Computed values

When ScIn$_2$YN$_4$ [Pm] is calculated with r²SCAN (remark: without LO-TO splitting), the highest phonon wavenumber at q = 0 (without LO–TO splitting) is 624 cm-1.

When AlB2N3 [Cmc21] (+3% biaxial strain in the (001) plane) is calculated with r²SCAN (remark: without LO-TO splitting), the highest phonon wavenumber at q = 0 (without LO–TO splitting) is 1063 cm-1.

When Ti2Pt2Ni2InAl [P-4m2] (+0.5% uniaxial strain along [001]) is calculated with PBEsol (remark: without LO-TO splitting), the highest phonon wavenumber at q = 0 (without LO–TO splitting) is 330 cm-1.

When Mo$_6$Ta [R-3m] (under biaxial strain of +1% in the (0001) plane) is calculated with PBEsol (remark: without LO-TO splitting), the highest phonon wavenumber at q = 0 (without LO–TO splitting) is 235 cm-1.

We ran LDA on MgSc3O [Pm-3m] (remark: without LO-TO splitting) and found that its highest phonon wavenumber at q = 0 (without LO–TO splitting) is 450 cm-1.

When LuZrZnCd [I4/mmm] is calculated with PBEsol (remark: without LO-TO splitting), the highest phonon wavenumber at q = 0 (without LO–TO splitting) is 195 cm-1.

We ran HSE06 on SnCoAg$_2$ [P6$_3$/mmc] (remark: doubtful: the run may have ended in a false, metastable or unconverged electronic or spin state; without LO-TO splitting) and found that its highest phonon wavenumber at q = 0 (without LO–TO splitting) is 214 cm-1.

When Cs2CoS2F [P-3m1] is calculated with SOGGA11 (remark: without LO-TO splitting), the highest phonon wavenumber at q = 0 (without LO–TO splitting) is 296 cm-1.

When PtMn$_2$Ge [P4/mmm] (uniaxially strained by -3.6% along [100], zero transverse strain) is calculated with SevenNet-0 (machine-learned potential) (remark: without LO-TO splitting), the highest phonon wavenumber at q = 0 (without LO–TO splitting) is 187 cm-1.

We ran PBEsol on BiBaSe$_3$ [Imma] (remark: without LO-TO splitting) and found that its highest phonon wavenumber at q = 0 (without LO–TO splitting) is 184 cm-1.

We ran PBEsol on FeAsTe [P21/c] (-3% uniaxial strain along [010], other dimensions held) (remark: without LO-TO splitting) and found that its highest phonon wavenumber at q = 0 (without LO–TO splitting) is 352 cm-1.

When ordered ZnS$_{0.5}$Te$_{0.5}$ [P3m1] is calculated with Stillinger-Weber (force field) (remark: without LO-TO splitting), the highest phonon wavenumber at q = 0 (without LO–TO splitting) is 439 cm-1.